Computed values

Y2Pd3Au3 (R32); r2SCAN; yttrium 4d occupation number per atom 2.1; normalized first moment of the occupied Y 4d projected density of states about E_F -2.96 eV; palladium 4d occupation number per atom 9.4; normalized first moment of the occupied Pd 4d projected density of states about E_F -2.57 eV; gold 5d occupation number per atom 9.6; normalized first moment of the occupied Au 5d projected density of states about E_F -4.71 eV
LiRa2ReO6 (Fm-3m); r2SCAN; average QTAIM charge of Li 0.92 e; average QTAIM charge of Ra 1.67 e; average QTAIM charge of Re 3.05 e; average QTAIM charge of O -1.22 e
Mg3Rh2Au (Cmmm); r2SCAN; real dielectric function ε_1(633 nm) -8.0; absorptive part ε_2 of the complex permittivity for 633 nm light 17
Li3TiF8 (Cmcm); r2SCAN; enthalpy of formation -3.12 eV/atom
RbLa2C6O6N6Cl (P63/m); r2SCAN; shear modulus 26.4 GPa; modulus of elasticity 68.9 GPa; Poisson's ratio ν 0.31; theoretical density 3.69 g/cm3; hydrostatic bulk modulus 50.4 GPa; universal anisotropy index (5G_V/G_R + K_V/K_R − 6) 4.1
Ni5Pd12Pt (C2/m); r2SCAN; magnetic moment on the platinum atom 0.36 μB
K2LiGaBi2 (Ibam); r2SCAN+rVV10; electron effective mass m_e* along the a direction 0.43 mₑ; effective mass of electrons along the crystallographic b axis 1.1 mₑ; m_e* along c 1.5 mₑ
Sr2MnAlO6 (Fm-3m); r2SCAN+U; logarithmic derivative of the magnetic moment with respect to volume 0.16; hydrostatic bulk modulus 179 GPa
Co2(SO4)3 (R-3c); r2SCAN+U shifted to the HSE06 gap; long-wavelength index of refraction 1.98; electronic contribution to the dielectric constant 3.92; RI at 589 nm 2.40; long-wavelength Δn 0.077; optical anisotropy Δn (589 nm) 0.204; direct absorption onset at α = 1 μm⁻¹ 2.19 eV
TaRh5Al4 (P4/mmm); r2SCAN; tantalum 5d occupation number per atom 3.8; normalized first moment of the occupied Ta 5d projected density of states about E_F -2.57 eV; rhodium 4d occupation number per atom 8.4; normalized first moment of the occupied Rh 4d projected density of states about E_F -3.37 eV; aluminum 3p occupation number per atom 2.1; normalized first moment of the occupied Al 3p projected density of states about E_F -4.62 eV
C4H8MgN2O8S (P-1); r2SCAN+rVV10; energy spacing of the two uppermost valence bands 0.03 eV
MgRh2B (Pmma); r2SCAN; interband part of Im ε(ω) at a photon energy of 3 eV 11; interband part of Im ε(ω) at a photon energy of 5 eV 6.9